Computed values

At the TASK level, an O vacancy near the a-Al2O3/ZnO(11-20) interface (site in the amorphous Al2O3 film, 0.8 Å off interface 2, bonds to 2 aluminum and 1 zinc) (remark: one site in one model; a metastable level in HSE06; not converged with the cell's size; the same calculation in HSE06 missed its lab check) shows a +1/0 CTL relative to the ZnO VBM of 1.37 eV.